Calculated properties

crystal	system	functional	remark	result
Ga on the Si site near the a-SiO2/a-InGaZnO4 heterointerface (interface model 2)	0.6 Å from interface 1 in a-SiO2, coordinated by 4 O	hybrid DFT (HSE06)	one site in one model; this method missed its lab check	Fermi contact coupling of 17O at the atom carrying the most spin, charge state 0 -64.8 MHz
substitutional Mg on an Ga site with added H near the amorphous HfO2/amorphous InGaZnO4 interface	3.1 angstroms inside the InGaZnO4 (amorphous) from interface 1	hybrid DFT (HSE06)	one site in one model; this method missed its lab check	Fermi contact coupling of 17O at the atom carrying the most spin, charge state +1 -46.8 MHz